Calculated properties

gaseous SnCl2(PMe3), name: dichloro(trimethylphosphine)tin by binary-encounter-Bethe (BEB) theory on G0W0 levels//ωB97X-D3(BJ) (remark: this method missed its lab check) => maximum total EI cross section 25.2 Å²
Ge dangling bond backed by Si_2Ge, with added Cl, in the interface region of SiO2 on a strain-relaxed Si0.5Ge0.5(001) substrate, within Si0.5Ge0.5, 0.9 Å from interface no. 1 by hybrid DFT (HSE06) (remark: one site in one model; the site was built around H, so may be tight; a lower structure may be missing; not checked against measurements) => final-minus-initial energy of the passivation reaction, exchanging atoms with molecular Cl2, at EF = Ev + Eg/2 of Si0.5Ge0.5 -1.88 eV, ΔE_pass for HCl → 1/2 H2 passivation (exothermic < 0), EF at midgap of Si0.5Ge0.5 -0.90 eV
one Re atom on an unsupported 1H-MoS2 monolayer in which a single Mo is replaced with Nb, at its final position after adsorption by r2SCAN+rVV10 (remark: this method missed its lab check) => out-of-plane distance from the centre plane of the sheet 2.82 Å
gas-phase ligand exchange Sc(Me-amd)3 + BH3 → ScH(Me-amd)2 + BH2N(C(CH3)(NCH3))(CH3), Me-amd: N,N'-dimethylacetamidinate by transition-state theory with Eckart tunneling on r2SCAN-D4//ωB97X-D3(BJ) (remark: not checked against measurements; a lower saddle may exist; overstated, as the saddle lies below the reactants; the pair may be trapped as a complex) => log10 k_HPL at 100 °C (k in cm³/molecule/s) -15.8, log10 k_HPL at 200 °C (k in cm³/molecule/s) -15.3, log10 k_HPL at 300 °C (k in cm³/molecule/s) -15.0, log10 k_HPL at 400 °C (k in cm³/molecule/s) -14.8
decomposition of CH3CCH* into CH2CCH* and H* over the Mo/Si-terminated (110) facet of MoSi2 in its tetragonal phase by harmonic transition-state theory on r2SCAN+rVV10//rev-vdW-DF2 (remark: the same calculation in rev-vdW-DF2 missed its lab check on barriers) => decadic logarithm of the forward rate coefficient in s⁻¹ at 200 °C 3.7, decadic logarithm of the forward rate coefficient in s⁻¹ at 300 °C 5.3, decadic logarithm of the forward rate coefficient in s⁻¹ at 400 °C 6.4, log10(k_rev/s⁻¹) at 300 °C, per site at unit coverages 9.4, reactive sticking coefficient at 300 °C (log10) 0.0
aluminum nitride, N-N pair (N_{i}–N_{i}), charge 0, C1 symmetry, local vibrational mode: the highest of 3, mainly a stretch of N-N by DFT (r2SCAN) => KE(N)/KE(mode) for one of the defect's two N atoms 0.50, fraction of the mode's kinetic energy on the other of the two defect N atoms 0.49, inclination to the c axis of the motion of one atom of the defect's nitrogen pair 38 degrees
silicon, substitutional Zn (Zn_{Si}) by r2SCAN with HSE06 band edges (remark: a charge may not be stable) => trap level Et − Ev (-1/-2) 0.65 eV, trap depth Ec − Et (-1/-2) 0.49 eV; vs lab value: Si (Fd-3m): defect level above the valence band 0.31 eV (for Zn, double acceptor, 0/-), defect level below the conduction band 0.55 eV (for Zn, acceptor, second (upper) level, -/2-)
bare rutile TiO2(110), reaction Ti(OiPr)* + iPrOH(g) → Ti(OiPr)2* + H* (on O) at a top Ti atom (originally bonded to 5 O), 1.15 nm² cell by rev-vdW-DF2//r2SCAN+rVV10 (remark: not checked against measurements; a state may be metastable; sensitive to the slab's thickness) => reaction energy of the ligand's uptake 0.00 eV